First-principles data

Task: estimate the mBEEF result for PtZnPb2O6 [R3] (R3 order with 40% unlike pairs) (remark: doubtful: it includes the strain energy of another functional's geometry).
Answer: energy relative to the R3 order with 68% unlike pairs -47.01 meV/atom

Q: What does HSE06 give for BeCdHgTe3 [Cm]?
A: The lattice constant a is 14.61 Å, the lattice constant b is 4.375 Å, the lattice constant c is 6.322 Å, the density is 6.419 g/cm³, the mean distance to the nearest neighbour is 2.577 Å and the β of the conventional cell is 115.6 °.